At the DFT-HSE06 level, monoclinic Sr₂SbAsO₆ (No. 12) (remark: doubtful: the cell and its end members may not have kept one structure) shows an alloy formation enthalpy from the C2/m parent compounds SrSbO₃ and SrAsO₃ of -5.753 meV atom⁻¹.